First-principles data

Nb on the Ta site (Nb_Ta) in B-tantalum(V) oxide was studied in HSE (remark: less sure for a partly filled d or f shell; a charge may not be stable; the host's gap is unsure), where its (−/2−) charge transition level above the VBM equals 4.72 eV and its (−/2−) charge transition level below the CBM equals 0.04 eV. Within DD-RSH-CAM, interstitial W in wurtzite GaN (space group P63mc) (remark: a lower state may be missing; spin-orbit coupling matters here, and is left out; less sure for a partly filled d or f shell; this method missed its lab check) is found to have a (4+/3+) charge transition level above the VBM of 1.45 eV, a (4+/3+) charge transition level below the CBM of 2.18 eV, a (3+/2+) charge transition level above the VBM of 2.00 eV, a (3+/2+) charge transition level below the CBM of 1.63 eV, a (2+/0) charge transition level above the VBM of 3.24 eV and a (2+/0) charge transition level below the CBM of 0.39 eV. Within DD-RSH-CAM, Zr on W's site in 2H-WSe2 (space group P63/mmc) (remark: less sure for a partly filled d or f shell; a lower state may be missing) is found to have a (0/−) charge transition level above the VBM of 0.27 eV and a (0/−) charge transition level below the CBM of 1.23 eV. Within HSE, Ru on the In site (Ru_In) in bixbyite indium sesquioxide (space group #206) (Wyckoff 8a site, 6-fold coordinated by O, mean neighbour distance 2.18 Å) (remark: less sure for a partly filled d or f shell; a charge may not be stable; the carriers may be the host's own; the host's gap may be too narrow) is found to have a (3+/2+) charge transition level above the VBM of 0.00 eV and a (3+/2+) charge transition level below the CBM of 2.60 eV.